{"compound": "tetragonal Pb2SnSe2Te", "space_group": "I4/mmm", "method": "MACE-MPA-0 (machine-learned potential)", "E_f [eV per atom]": -0.5}
{"compound": "trigonal Cu2PtNi", "space_group": "P3m1", "method": "SevenNet-0 (machine-learned potential)", "bulk modulus B [GPa]": 173}
{"compound": "CsLiTa2O6", "space_group": "Pmm2", "method": "DFT (PBEsol)", "remark": "doubtful", "electron effective mass m* [m0]": 0.61}
{"compound": "Sc2LaAlO6", "space_group": "R3", "system": "on the lattice of Sc2InAlO6", "method": "MS2", "hole effective mass (harmonic mean over directions) [m0]": 1.745}
{"compound": "orthorhombic NaYZr2O6", "space_group": "Amm2", "system": "at p = 6 GPa", "method": "r2SCAN+D3(BJ)", "electron effective mass m* [m0]": 0.51}
{"compound": "trigonal SnSi2", "space_group": "P-3m1", "method": "DFT-LDA", "E_f [eV per atom]": 0.2}
{"compound": "K2OsCl4Br2", "space_group": "Imm2", "system": "at 0.5 GPa", "method": "DFT (PBE)", "atomic volume [Å^3/atom]": 28}
{"compound": "PtS2", "system": "2D form, with the lattice vectors of PtSe2", "method": "HSE06 hybrid DFT", "calculated E_g (direct) [eV]": 2.233}
{"compound": "rhombohedral AgCu3Pd2Sn2", "space_group": "R3m", "method": "revPBE", "remark": "doubtful: it includes the strain energy of another functional's geometry", "E_f [eV per atom]": -0.1}
{"compound": "tetragonal TaSbO5", "space_group": "I4mm", "method": "AM05", "calculated E_g (direct) [eV]": 2.098}
{"compound": "B2 NiGa", "method": "DFT (PBE)", "lattice parameter a [angstrom]": 2.920, "D_calc [g/cc]": 8.567, "avg. NN distance r_NN [angstrom]": 2.529, "expt.": "a = 2.887 Å"}
{"compound": "orthorhombic Ti2TaPd3Ge3", "space_group": "Amm2", "method": "DFT (PBE)", "E_f [eV per atom]": -0.6}
{"compound": "orthorhombic In2AlAs3", "space_group": "Imm2", "system": "with the lattice vectors of In2AlP3", "method": "r2SCAN meta-GGA", "avg. NN distance r_NN [angstrom]": 2.432, "mean bond length between the As site and its 4 nearest neighbours [angstrom]": 2.493}
{"compound": "monoclinic InGaAl2O6", "space_group": "Cm", "system": "(010) biaxial strain, ε_∥ = +3%, ε_⊥ = 0", "method": "DFT (PBEsol)", "hole effective mass (harmonic mean over directions) [m0]": 3.140, "E_strained − E_unstrained [meV atom⁻¹]": 21.56, "avg. in-plane stress (+ = tension) [GPa]": 10.40}
{"compound": "rhombohedral Zr2CoAuSn2", "space_group": "R3m", "method": "MACE-MPA-0 (machine-learned potential)", "E_f [eV per atom]": -0.6}
{"compound": "Ge3C", "space_group": "P-4m2", "method": "GFN1-xTB (tight binding)", "electronic density of states near the Fermi level (within about 0.2 eV) [states/eV per atom]": 0.015}
{"compound": "tetragonal KNaH2", "space_group": "P4/mmm", "method": "HSE06@PBE", "calculated E_g (direct) [eV]": 3.735}
{"compound": "tetragonal Co2NiSi6", "space_group": "I4/mmm", "system": "uniaxial [110] strain of +1%", "method": "GFN1-xTB (tight binding)", "atomic volume [Å^3/atom]": 14}
{"compound": "wurtzite HgTe", "space_group": "P6_3mc", "system": "(11-20) plane strained biaxially by +1.2%", "method": "BLYP", "calculated band gap [eV]": 0.0, "expt.": "unstrained HgTe (zincblende, F-43m): band gap = 0.0 eV (298 K, zero-gap, direct)"}
{"compound": "monoclinic TaPtTe4", "space_group": "C2/m", "method": "PBE+D3(BJ)", "electronic density of states near the Fermi level (within about 0.2 eV) [states/eV per atom]": 0.607}
{"compound": "trigonal Sc2Ge2Se5", "space_group": "P-3m1", "method": "DFT-LDA", "E_f [eV per atom]": -1.0}
{"compound": "Co4B3", "space_group": "C2/c", "method": "DFT-LDA", "total magnetic moment per atom [μ_B/atom]": 0.1}
{"compound": "MnBiSbSe4", "system": "2D form", "method": "LDA (VWN)", "max. atomic spin moment m_s [μB]": 4.273}
{"compound": "FeNiZnPb", "space_group": "P4mm", "method": "PET-OMat-S (machine-learned potential)", "E_f [eV per atom]": 0.3}